First-principles data

## L12 MnNi3, transition: Curie
r2SCAN linear response results
Weiss temperature from linear-response exchange parameters: 1801 K
spin-wave bandwidth (linear response): 242 meV

## Fe3CoRh2Si2 (space group #115)
DFT (r2SCAN) results
magnetic moment: 1.38 Bohr magnetons per atom

## V3MoC4 (space group #221)
DFT (r2SCAN) results
calculated E_gap: 0.00 eV

## ZrB6 (space group #221)
DFT-PBE results
modulus of rigidity: 43 GPa
Young's modulus: 119 GPa

## SrNiWO6 (space group #149)
r2SCAN+U results
heat of formation: -2.04 eV atom⁻¹

## Cs3KCl4 (space group P4/mmm)
r2SCAN+rVV10 results
atomic volume: 32.2 A^3/atom

## MgNiTiO4 (space group #74)
r2SCAN+U results
magnetic moment: 0.00 Bohr magnetons per atom

## Mo2NiRuP2 (space group #189)
r2SCAN, from the Fermi surface results
average Drude plasma frequency: 1.44 eV